Calculated properties

| Crystal | System | Method | Remark | C_Q (e²qQ/h) of ¹⁷O [MHz] | Asymmetry ηQ of the quadrupole coupling tensor |
|---|---|---|---|---|---|
| low-density amorphous InGaZnO4 (4.75 g/cm³) | O atom (bonded to 1 In, 2 Ga and 1 Zn; 2.92 Å from the defect) at an O vacancy holding one H (charge +1; as H on metal; the missing O was bonded to 2 In and 1 Zn; nearest metals In at 2.1 Å, Zn at 2.5 Å, In at 2.6 Å, Zn at 2.9 Å and Zn at 3.7 Å) | r²SCAN | such values missed their lab check; a learned potential made the glass | 4.40 | 0.74 |